Simulation summary

Crystal & Space group & System & Functional & Energy of formation [eV] \\
\hline
BaSrSe2O6 & R-3 & neutral selenium self-interstitial, 30-site supercell, all Δμ = 0 relative to the elemental phases & SevenNet-l3i5 (machine-learned potential) & 1.80 \\